Computed values

La-Ni-Zn compound La2NiZn3 (space group Pmm2); DFT-PBEsol; near-Fermi-level density of states (DOS, window half-width ≈ 0.4 eV): 0.812 states/eV per atom
ZrNbCN (space group P3m1), Hf substituting for Zr (site 3 of 3), 1 in 12; DFT-PBEsol; near-Fermi-level density of states (DOS, window half-width ≈ 0.4 eV): 0.286 states/eV per atom